1. diamond cubic silicon, interstitial Y (Y_i), total magnetic moment 0 μB for q = +3 and 1 μB for q = +2: r²SCAN (remark: such barriers missed their lab check, and real ones can be far lower) Marcus-theory energy barrier to electron capture, initial charge +3 2.12 eV, classical thermal barrier for hole capture from the 1D configuration-coordinate model, starting charge state +2 0.01 eV, Marcus activation energy for hole capture by the defect in charge state +2 0.01 eV
2. monoclinic hafnia (space group P21/c), substitutional Ag impurity at the Hf site (Ag_Hf), total magnetic moment 1 μB for q = 0 and 0 μB for q = -1: DD-r2SCAN (remark: one charge is never the lowest (negative U); the host also self-traps holes; such barriers missed their lab check, and real ones can be far lower) Marcus activation energy for hole capture by the defect in charge state -1 0.01 eV
3. beta-silicon nitride, interstitial Ag (Ag_i), total magnetic moment 0 μB for q = +1 and 1 μB for q = 0: r²SCAN (remark: such barriers missed their lab check, and real ones can be far lower) Marcus-theory energy barrier to electron capture, initial charge +1 0.04 eV
4. 4H-silicon carbide, interstitial Ni (Ni_i), overall spin moment 2 μB when the defect charge is +2, 1 μB when it is +1, metastable arrangement when it is +1: HSE06 (remark: such barriers missed their lab check, and real ones can be far lower) Marcus-theory energy barrier to electron capture, initial charge +2 2.04 eV, classical thermal barrier for hole capture from the 1D configuration-coordinate model, starting charge state +1 0.00 eV, Marcus activation energy for hole capture by the defect in charge state +1 0.00 eV